| crystal | space group | theory | result |
|---|---|---|---|
| TiAgB | R3m, No. 160 | r2SCAN meta-GGA | real part of the dielectric function at 633 nm -8.1; ε<sub>2</sub> at 633 nm 14 |
| Nb<sub>2</sub>S | C2/m, No. 12 | r2SCAN meta-GGA | L* value 78; CIELAB a* 0.00; b* 3; C*<sub>ab</sub> 3 |
| Rb<sub>3</sub>Na<sub>2</sub>ScF<sub>9</sub> | P-3m1, No. 164 | r2SCAN meta-GGA | PDOS(E<sub>F</sub>) of scandium 3d orbitals per eV per atom of Sc 0.00; PDOS(E<sub>F</sub>) of fluorine 2p orbitals per eV per atom of F 0.46 |
| PtSbS<sub>4</sub> | C2/m, No. 12 | r2SCAN+rVV10 | compression modulus 40 GPa |